Calculated properties

Pb3Ho2Sn3S12 [Pmc21] | r²SCAN | hole effective mass along the c axis 0.84 m₀ | a-axis hole effective mass 0.97 m₀ | m_h* along b 14 m₀
monoclinic ordered LaBr0.5Cl2.5 [Pm] | r²SCAN+rVV10 | electron m* at 2° relative to [101] 34 m₀ | electron m* at 3° relative to [10−1] 41 m₀ | electron effective mass along b 45 m₀